Ge2RhVTe6, sheet by PBE -> electron work function 4.87 eV
(0001) Te-I surface, 17.9 Å film by LDA -> γ_surf 0.47 J/m²
K6Cl5Br (P2/m) by MACE-MPA-0 (machine-learned potential) -> ΔHf -2.03 eV per atom
Si2CGe (R3m) by PET-OMat-S (machine-learned potential) -> volume 16.1 A^3/atom
(010) orthorhombic ZnGeN2 surface (Pna21), 9.7 Å film by PBE -> electron affinity (EA) 4.45 eV
Au5Ag, (110) film, about 8 Å thick ({210} on the underlying cubic axes), with Pd for the outermost Au by PBEsol -> DOS within ~0.2 eV of EF 0.362 states/eV per atom
(100) D023 Al3Hf surface, 7.9 Å film by LDA -> electron work function 4.48 eV
Ni2Pt2GeSi3 (P4mm), under -2% of biaxial strain in the (001) plane by LDA -> DOS within ~0.4 eV of EF 0.295 states/eV per atom
Mg4CaSr (P63mc) by PET-MAD-S 1.6 (machine-learned potential) -> volume 30.4 A^3/atom
hexagonal WC (P-6m2), V_C (q = 0) center, under -3% of biaxial strain in the (0001) plane, 36-atom cell, C-rich by MACE-MPA-0 (machine-learned potential) -> formation enthalpy 1.58 eV
(010) NbTa3TiC5 surface (Imm2), 6.7 Å film by LDA (remark: doubtful: it includes the strain energy of another functional's geometry) -> γ_surf 2.10 J/m²
InAlZnO4 (R3m), (11-20) surface, 6.6 Å film by PBE -> γ_surf 0.99 J/m²
Ga3SbS4 (I4/mmm) by AM05 -> DOS within ~0.4 eV of EF 0.371 states/eV per atom
AlGa4P4N (Cm) by PBE -> CBM effective mass 0.11 m_0
Hf2ZrCN (R3m), (11-20) surface, 9.7 Å film by PBEsol -> DOS within ~0.2 eV of EF 0.689 states/eV per atom
ScAlN2 (Cm), Ge substituting for Al (site 1 of 2), 1 in 9 by r2SCAN -> substitutional energy 3.89 eV
BaH2 (Pnma), Sr_Ba center, 1 in 8 by LDA -> substitutional energy -0.06 eV
Al2MgH8 (P-3m1), 2D form, 1 layer by LDA -> cleavage energy 0.44 J/m²
Mo2Se3Te (P3m1), V_Se (q = 0) center (site 3 of 3), under -1.5% of biaxial strain in the (0001) plane, 24-atom cell, from the pure elements by PBE+D3(BJ) -> formation enthalpy 3.07 eV
(100) NiPtCo surface (Imm2), 5.3 Å film by EAM (force field) -> γ_surf 2.60 J/m²
BVO4 (I-4), F substituting for O, 1 in 16 by TPSS -> calculated maximum bandgap in the neighbourhood of the Fermi energy 2.418 eV, calculated gap between the highest occupied and lowest unoccupied levels 0.574 eV
ReMoS4 (Cm), 2D form, 2 layers by r²SCAN+rVV10 -> calculated E_gap 0.00 eV
Ir3WO8 (P2/m) by PBE -> density 11.01 g/cm^3, mean NN distance 1.982 angstrom, unit-cell parameter a 4.624 angstrom, lattice constant b 3.124 angstrom, c 9.282 angstrom, lattice angle β of the conventional cell 90.81 degrees
(100) ZnHg2Cd2S5 surface (Imm2), 8.1 Å film by rSCAN -> electron affinity (EA) 4.48 eV
AlGa2AsSb2 (Cmc21), Te_Sb center (next to 2 Al and 2 Ga), 12.5% Te by PBEsol -> unit-cell parameter a 4.286 angstrom, lattice constant b 21.83 angstrom, c 6.919 angstrom, average distance from the impurity site to the 4 nearest atoms 2.730 angstrom, change in average atomic volume 0.847 %
Al2PAs (Pmn21), (110) surface, 10.2 Å film by PW91 -> calculated E_gap 1.72 eV
BN (P-6m2), sheet, 3 layers by LDA -> electron affinity (EA) 1.76 eV [experimental value: BN (cubic, F-43m): electron affinity -0.3 eV]
AgP2 (P21/c), (001) surface, 18.1 Å film by PBE -> mean NN distance 2.290 angstrom, extent of the slab's atomic coordinates along the surface normal 16.97 angstrom, separation of the closest pair of atoms 2.102 angstrom
hcp Pb (P63/mmc) by PBE -> DOS within ~0.2 eV of EF 0.536 states/eV per atom
NiSi, thin (001)-oriented layer, about 9 Å thick, with Ru for the outermost Ni by PBEsol -> electron work function 4.53 eV
(110) SnIn surface (P4/mmm), 7.0 Å film by r2SCAN -> calculated E_gap 0.00 eV [experimental value: bulk SnIn (phase not stated): band gap 0 eV (a metal, no gap)]
NiCoFe2B2 (Fmm2) by PBE -> ΔHf -0.25 eV per atom